Q: What does DFT-PBEsol give for PbZnCd<sub>2</sub>SSe<sub>3</sub> (space group Pm) (remark: doubtful: the cell and its end members may not have kept one structure)?
A: The energy of mixing ΔE<sub>mix</sub> (reference states: PbCd<sub>3</sub>SSe<sub>3</sub> and PbZn<sub>3</sub>SSe<sub>3</sub>, both in space group Pmm2) is -2.975 meV atom⁻¹.